First-principles data

| Compound | Case | Method | Remark | Result |
|---|---|---|---|---|
| alpha-cristobalite SiO₂ (101) surface carrying 4.9 × 10¹⁴ single silanols/cm² | band of the bend of OH bonded to Si (mixed with the Si-O stretch of OH bonded to Si; the 2nd highest in wavenumber of 3 such; 4 modes per cell) at the reacting site after the step Hf-O-H* + ZrCl4 → Hf-O-ZrCl3* + HCl (earlier: HfCl4 binds at O-H and loses Cl as HCl, then H2O replaces the grafted group's Cl with OH, releasing HCl (three times)), 1.6 nm² surface cell | rev-vdW-DF2 | not checked against measurements; the product may have lower forms | IR band intensity per simulation cell (electric field along the surface normal) 160 km/mol |
| Si(100)-(2×1) with 0.5 ML NH₂ and 0.5 ML H (one of each on every dimer, NH₂ all on one side of the row) | band of the symmetric N-H stretch of NH2 bonded to Si (3 modes per cell) at the reacting site before the step N-H* + SiMe3(NMe2) → N-SiMe3* + HNMe2, 1.2 nm² surface cell | DFT-PBEsol | not checked against measurements; rough, from few k-points | IIR per cell (in-plane, x + y) 23 km/mol |